Calculated properties

[revTPSS] ScHf6N8 [No. 225]: net moment = 0.00 μB/atom
[r2SCAN+rVV10] Al2CS [No. 164]: net moment = 0.00 μB/atom
[r²SCAN] Cu3In [No. 59]: net moment = 0.00 μB/atom
[r²SCAN] LuVO4 [Cmcm]: net moment = 0.00 μB/atom
[r²SCAN] spinel LiTi2O4 (remark: the magnetic order is undecided): net moment = 0.08 μB/atom
[HSE] Ag2HgSnSe2S2 [No. 5]: net moment = 0.00 μB/atom
[r²SCAN] BaSi4O9 [No. 188]: net moment = 0.00 μB/atom
[r²SCAN] La5Al2 [No. 72]: net moment = 0.00 μB/atom
[r²SCAN] Pt5Zn2Si [No. 55]: net moment = 0.00 μB/atom
[r²SCAN] Ti5Ga3 [No. 140] (remark: the magnetic order is undecided): net moment = 0.00 μB/atom
[r²SCAN] Sr24V15O60(AsO4) [No. 160]: net moment = 0.00 μB/atom
[HSE06+D3] HgSnB4C16N16 [No. 164]: net moment = 0.00 μB/atom
[r²SCAN] Nb6NiRh [No. 200]: net moment = 0.00 μB/atom
[r²SCAN] Sc2Pt4Al3 [Cmce]: net moment = 0.00 μB/atom
[r²SCAN] Sc24CrSe24S23 [No. 1] (remark: the magnetic order is undecided): net moment = 0.05 μB/atom
[r²SCAN] MnCo2Ga3 [No. 123]: net moment = 0.00 μB/atom
[r²SCAN] Ag4TeS5 [I4/m]: net moment = 0.00 μB/atom
[r²SCAN] ordered Mg0.2Hg0.8Te [No. 119]: net moment = 0.00 μB/atom
[r2SCAN+U] LaMn3Fe4O12 [No. 204]: net moment = 0.00 μB/atom
[r²SCAN] BaAu3In3 [Pmmn]: net moment = 0.00 μB/atom
[r²SCAN] TiAlGe [No. 63]: net moment = 0.00 μB/atom
[r²SCAN] Th3Pb [No. 221]: net moment = 0.00 μB/atom
[GGA-PBEsol] Sc5SiTe5 [No. 12]: net moment = 0.00 μB/atom
[r2SCANh] ordered Cd0.8Zn0.2O [No. 160]: net moment = 0.00 μB/atom
[r2SCAN+rVV10] MgIn2Te4 [No. 82]: net moment = 0.00 μB/atom
[r²SCAN] SrMnSi2 [No. 63]: net moment = 0.00 μB/atom
[r2SCAN+rVV10] K2P2S6 [No. 71]: net moment = 0.00 μB/atom
[r²SCAN] TbCu3Te3 [No. 58] (remark: 4f moments left out): net moment = 0.00 μB/atom
[r²SCAN] Y5HfN6 [No. 12]: net moment = 0.00 μB/atom
[r²SCAN] Sc5As4Te [No. 71]: net moment = 0.00 μB/atom
[r2SCANh] Li16Tl15Zn16PdS32 [P1] (remark: the magnetic order is undecided): net moment = 0.01 μB/atom
[r²SCAN] VMo2C2 [No. 166]: net moment = 0.00 μB/atom